{"compound": "LaIn", "space_group": "Imma", "method": "r²SCAN", "mean atomic volume [Å3/atom]": 30}
{"compound": "In₂GaP₂Sb", "space_group": "P3m1", "method": "r²SCAN", "mean atomic volume [Å3/atom]": 27}
{"compound": "RbCl2", "space_group": "I4/mmm", "method": "mBEEF", "mean atomic volume [Å3/atom]": 37}
{"compound": "Ba₄SrTe₅", "space_group": "R-3m", "system": "+3.6% uniaxial deformation along [0001]", "method": "HSE06", "mean atomic volume [Å3/atom]": 43}
{"compound": "FeInAl₂", "space_group": "I4/mmm", "method": "SevenNet-0 (machine-learned potential)", "mean atomic volume [Å3/atom]": 16}
{"compound": "VTaO4", "space_group": "F222", "method": "GGA-PBEsol", "remark": "not the ground state", "mean atomic volume [Å3/atom]": 12}
{"compound": "RuSn", "space_group": "Pm-3m", "method": "GGA-PBEsol", "mean atomic volume [Å3/atom]": 16}
{"compound": "Ca₃SnSe₄", "space_group": "P4/mmm", "system": "under an applied pressure of 1 GPa", "method": "CHGNet 0.3.0 (machine-learned potential)", "mean atomic volume [Å3/atom]": 26}